| Compound | Symmetry | System | Functional | GGA-RPBE energy gap [eV] | observed |
|---|---|---|---|---|---|
| YIrSi | No. 62 | compare: mixture | RPBE | 0.00 | band gap = 0 eV (a metal, no gap) |